| crystal | symmetry | theory | elastic constant (C44) [GPa] | elastic constant (C55) [GPa] | elastic constant (C66) [GPa] | elastic constant (C15) [GPa] | elastic constant (C25) [GPa] | elastic constant (C35) [GPa] |
|---|---|---|---|---|---|---|---|---|
| ZnSnSbP | Cc | r²SCAN+rVV10 | 45.3 | 45.4 | 23.3 | 0.2 | 0.0 | 0.0 |